Within r²SCAN on HSE06 geometries, a Ge–C defect pair (Ge_Zr–C_O) in monoclinic zirconium dioxide (space group P2₁/c) (charge -1, spin 1/2, on the O site with 4 Zr at a mean 2.21 Å, about C1 symmetry, nucleus: Zr with 6 O at 2.02 to 2.34 Å and 1 C at 2.32 Å, 2.32 Å from the atom with the most spin) (remark: this charge is never the stable one) is found to have a ⁹¹Zr nuclear quadrupole coupling constant (NQCC) of -34.9 MHz and an atomic spin population (Voronoi partitioning) of 0.017 electrons.

Os on Hf's site in monoclinic HfO2 (space group P21/c) (charge -3, spin 1/2, about C1 symmetry, nucleus: O with 1 Os at 2.01 Å and 3 Hf at 2.07 to 2.22 Å, 2.01 Å from the atom with the most spin) was studied in PBEsol on HSE06 geometries (remark: this charge is never the stable one; the sign means little, as η is near 1), where its ¹⁷O CQ equals 1.80 MHz.